Computed values

At the Boltzmann equation in the hybrid HSE06 level, trigonal MgZnSeS (space group P3m1, no. 156) shows a HSE06 BTE fraction of phonon thermal conductivity arising from intermode tunneling at 300 K of 0.00 %, a ratio of the largest to the smallest principal lattice thermal conductivity at 300 K calculated with the HSE06 hybrid functional of 1.39, a κL along the lowest-κL direction (HSE06, 300 K) of 13.2 W/m·K, a mean relative phonon linewidth at 300 K (HSE06) of 1.0 % and a mean phonon thermal conductivity at 300 K from Boltzmann transport with the HSE06 hybrid functional of 16.60 W/m·K.
According to r2SCAN, orthorhombic Sr2Zn5Al5 (space group Pmmm, no. 47) has a volume of 19.3 Å³/atom.
According to r2SCAN, rhombohedral LaCuO3 (space group R-3c, no. 167) has a compression modulus of 176 GPa.
According to Boltzmann equation in r2SCAN, rhombohedral Mg4Se3S (space group R3m, no. 160) has a ratio of coherence conductivity κc to total lattice thermal conductivity κL at 300 K (BTE with the r2SCAN functional) of 0.97 %, a ratio of largest to smallest principal lattice thermal conductivity at 300 K from the phonon Boltzmann equation at the r²SCAN level of 1.47, a lattice thermal conductivity along the least conductive direction at 300 K (BTE, r2SCAN) of 12.90 W/m·K, a mean fractional phonon linewidth at T = 300 K from r²SCAN Boltzmann transport calculations of 0.72 % and an isotropic average of the lattice thermal conductivity tensor at 300 K (Boltzmann transport, r2SCAN meta-GGA) of 16.95 W/m·K.
At the r2SCAN level, the (061) surface of Ho2Ni2Cd3 (space group Cmmm) (no spin) shows a specific surface energy of 1.08 J/m2.
According to r2SCAN, quasi-harmonic to first order, A15 Mo3Sn (space group Pm-3n) has an average linear CTE at 300 K (r2SCAN) of 6.6 ppm/°C, a mean αL (r²SCAN, 300–1000 K) of 7.0 ppm/°C, a thermodynamic Gruneisen parameter γth at T = 300 K from the r2SCAN meta-GGA of 1.90 and an isochoric temperature derivative of pressure at 300 K from r2SCAN of 4.51 MPa/K.
According to r2SCAN, a (011) slab of orthorhombic CuAlTeS (space group I2_12_12_1, no. 24) has a specific surface energy of 0.42 J/m2.
According to HSEsol, α-NaFeO2-type SrHfN2 (space group R-3m, no. 166) has a calculated smallest valence-to-conduction band separation at the same k-point of 1.71 eV, a crystallographic density Dx of 8.77 g/cm3 and a decomposition energy (negative if stable) of 7 meV per atom.
According to the RPA on the rivals' mixture (on r2SCAN's orbitals), cubic MgBe13 (space group Fm-3c, no. 226) has a RPA energy relative to competing phases of -3 meV per atom.
At the r2SCAN level, monoclinic Y5Ru (space group C2/m, no. 12) shows a degree of current spin polarization (negative when minority-spin dominated) of 0.00 %, a smallest principal value of the plasma frequency tensor of 1.58 eV, a largest plasma energy ħω_p along any direction of 2.23 eV, a ρλ figure of merit of 34.5 10⁻¹⁶ Ω m², a resistivity times electron mean free path along the axis where the product is smallest of 25.3 10⁻¹⁶ Ω m² and a resistivity × electron MFP, worst axis of 44.4 10⁻¹⁶ Ω m².
At the perturbation theory (r2SCAN) level, monoclinic Mg2Si2AsP3 (space group C2, no. 5) shows an AMSET input high-frequency relative permittivity of 8.0.
At the r2SCAN level, orthorhombic DyMoC2 (space group Pnma, no. 62) (remark: 4f moments left out) shows a magnetization M of 0.00 Bohr magnetons per atom.
At the Meep, on r2SCAN level, orthorhombic Mn3Fe5 (space group Cmmm, no. 65) shows a wire-grid extinction ratio (ER) at λ = 193 nm of 11.5 dB and a WGP transmission T (λ = 193 nm) of 24 %.
At the r2SCAN+rVV10 level, a (100) slab of tetragonal Li2ZnSiS4 (space group I-4, no. 82) shows a specific surface energy of 0.74 J/m2.
At the r2SCAN+rVV10, with independent particles level, hexagonal VSe2 (space group P-6m2, no. 187) (gap: own, wavelength: 365, period: 100, width: 30, height: 150) shows a n_film(365 nm) of 3.77 and a k (film, λ = 365 nm) of 2.06.
At the r2SCAN level, CaGeO3 (space group Pbca) shows a crystallographic density Dx of 3.90 g/cm3, a decomposition energy (negative if stable) of 17 meV per atom and a cohesive energy Ec of 5.42 eV atom⁻¹. In the lab, CaGeO3 (perovskite, Pnma) shows a density of 5.17 g/cm³.